zinc-blende GaAs [F-43m], As on Ga's site next to Zn on Ga's site, charge +1, atom: As with 4 As at 2.47 to 2.49 Å, part of the defect by r2SCAN ΔSCF (remark: such values missed their lab check; one k-point can split like atoms by about 0.3 eV; less sure, as charge may have moved towards the hole) => core-level As 3d binding-energy shift (relative to the perfect crystal) 2.14 eV, final-state (screening) part of the As 3d shift (relative to the perfect crystal) -0.25 eV